CaMoO4(001) (I41/a) covered by Ti2O3(01-12) (R-3c)
functional: r²SCAN+rVV10
remark: this method failed a lab check: work of separation
work of separation W_sep: 1.99 J m-2

Al0.0625Ga0.9375As/Al0.9375Ga0.0625As heterojunction (substrate: GaAs(001))
functional: HSE06 with spin–orbit coupling
conduction band discontinuity ΔE_c (positive if higher in Al0.9375Ga0.0625As): 0.0848 eV
valence band discontinuity ΔE_v (positive if higher in Al0.0625Ga0.9375As): 0.510 eV
calculated band gap of Al0.0625Ga0.9375As: 1.37 eV
calculated band gap of Al0.9375Ga0.0625As: 1.97 eV

RhSi(100) (P213) covered by LaTe(100) (Fm-3m)
functional: r²SCAN+rVV10
work of separation W_sep: 2.02 J m-2
shortest interatomic distance across the interface: 2.79 Å
ΔΦ (LaTe relative to RhSi): -1.84 eV

Fm-3m Ag(111) on Pm-3m Ni3Si(111)
functional: r²SCAN+rVV10
work of separation W_sep: 2.71 J m-2
shortest interatomic distance across the interface: 2.49 Å
ΔΦ (Ag relative to Ni3Si): -0.596 eV

FeNb on amorphous HfO2
functional: r2SCAN
remark: a learned potential made the glass
work function Φ of the detached electrode: 3.78 eV
unrelaxed W_sep: 2.84 J m-2

Na2Te(110) (Fm-3m) deposited on LiAlGe(110) (F-43m)
functional: r²SCAN+rVV10 with HSE06 band edges
valence band discontinuity ΔE_v (positive if higher in Na2Te): -1.91 eV
conduction band discontinuity ΔE_c (positive if higher in Na2Te): 0.487 eV

Hf5Ge3(10-10) (P63/mcm) covered by ScPd3(110) (Pm-3m)
functional: r²SCAN+rVV10
work of separation W_sep: 4.29 J m-2
shortest interatomic distance across the interface: 2.43 Å
ΔΦ (ScPd3 relative to Hf5Ge3): 0.760 eV

K2PtCl6(111) (Fm-3m) deposited on ZrSe2(0001) (P-3m1)
functional: r²SCAN+rVV10 with HSE06 band edges
valence band discontinuity ΔE_v (positive if higher in K2PtCl6): -1.59 eV
conduction band discontinuity ΔE_c (positive if higher in K2PtCl6): 0.484 eV

Pm-3m TiTc(110) on Pm-3m ZrIr3(110)
functional: r²SCAN+rVV10
work of separation W_sep: 5.52 J m-2
shortest interatomic distance across the interface: 2.40 Å
ΔΦ (TiTc relative to ZrIr3): -0.247 eV

Ti2AlC(0001) (P63/mmc) covered by W5Si3(101) (I4/mcm)
functional: r²SCAN+rVV10
work of separation W_sep: 4.63 J m-2
shortest interatomic distance across the interface: 2.47 Å
ΔΦ (W5Si3 relative to Ti2AlC): 0.00186 eV

Ba2HfS4(001) (I4/mmm) covered by Ca(111) (Fm-3m), coincidence cell 2
functional: r²SCAN+rVV10 with HSE06 band edges
remark: this method failed a lab check: a barrier's change between two metals on one substrate
electron injection barrier: -1.08 eV
hole injection barrier: 2.70 eV

AlInN2(010) (Pmc21) [wurtzite (10-10)] covered by WS2(0001) (P63/mmc)
functional: r²SCAN+rVV10
work of separation W_sep: 0.649 J m-2
shortest interatomic distance across the interface: 2.83 Å
interfacial dipole: -0.321 eV